Computed values

an isolated pair of neutral B and Ag atoms, lowest electronic state found, the interaction energy over the bare nuclei's repulsion | scalar-relativistic r²SCAN (remark: not checked against measurements) | interatomic screening function at 0.125 Å separation 0.396 | interatomic screening function at 0.15 Å separation 0.345 | interatomic screening function at 0.2 Å separation 0.272 | interatomic screening function at 0.25 Å separation 0.216 | interatomic screening function at 0.3 Å separation 0.170 | interatomic screening function at 0.35 Å separation 0.135
α-cristobalite SiO$_2$(101) with 4.9 single Si-OH groups per nm², reaction O-AlMe2* + H → O-AlMe(CH2)* + H2 (hydrogen abstraction by a radical; following O-H* + AlMe3 → O-AlMe2* + CH4; the grafted Al is bonded to one O and one OH of the surface), 1.63 nm² cell | rev-vdW-DF2//r²SCAN+rVV10 (remark: not checked against measurements) | adsorption energy of the reactant before it reacts (negative values mean binding) -0.11 eV | net reaction energy including product desorption, from separated reactants to separated products -0.29 eV | energy change from separated reactants to products still adsorbed on the surface -0.35 eV | energy of desorption of the gaseous product 0.06 eV
bare Si(100), with buckled dimers (p(2×2)), O atom (in OH; bonded to H, and to Si of the surface) of reacted SiMe3(OH) (split into C3H9Si (on Si) and OH (on Si)), coverage 0.85 per nm² | PBEsol ΔSCF on r²SCAN+rVV10 geometries (remark: not checked against measurements; other products may be lower) | core-level O 1s binding-energy shift (relative to O bonded to H and Si in gaseous SiMe3(OH)) -1.15 eV
glassy In$_2$O$_3$, O atom (bonded to 3 In; 3.47 Å from the defect) at interstitial H (charge +1; as a hydroxyl; nearest metals In at 2.6 Å, In at 2.7 Å, In at 2.8 Å, In at 2.9 Å and In at 3.1 Å) | r²SCAN (remark: not checked against measurements; a learned potential made the glass; without the cell's charged background, about 0.2 eV higher per unit of positive charge; with the core hole its sign may differ) | O 1s binding energy shift in the initial-state approximation, relative to the O mean in the pristine film -0.24 eV | ΔE$_B$(O 1s, initial state) with respect to the same site in the defect-free cell 0.16 eV
(01-12) surface of InF$_3$, reaction In(OCH3)2* + F* + Si(CH3)3(OCH3)(g) → In(OCH3)3* + SiF(CH3)3(g) at a top In atom (originally bonded to 6 F), 1.17 nm² cell | rev-vdW-DF2//r²SCAN+rVV10 (remark: not checked against measurements) | reaction energy of the ligand's uptake -0.21 eV
wz-AlN alloyed with P at an anion fraction of 2.08%, stress-free, Al48PN47 cell | r²SCAN (remark: the same calculation in r2SCAN+rVV10 missed its lab check) | high-frequency relative permittivity ε$_∞$ perpendicular to c 4.28 | ε$_{zz}$^∞ (z ∥ c) 4.48
InP(110) surface carrying 20.4 adsorbed fluorine atoms per nm², with no adsorbates beforehand, 1.47 nm² cell | r²SCAN+rVV10 (remark: a rebuilt layer, which a real surface needn't reach; this method missed its lab check on level shifts) | vacuum level shift relative to the unmodified surface, referenced to the electrostatic potential deep in the slab 0.24 eV
inward diffusion of P at the Al-terminated γ-TiAl(110) surface, indices of the four-atom cell, 1.5 P atoms/nm², from its most stable site on the surface to that up to 2.15 Å deep | r²SCAN+rVV10 on rescaled rev-vdW-DF2 geometries (remark: not checked against measurements; the slab may have a lower magnetic state; the saddle leads to a state with a displaced host atom) | overall activation energy (no ZPE) 2.31 eV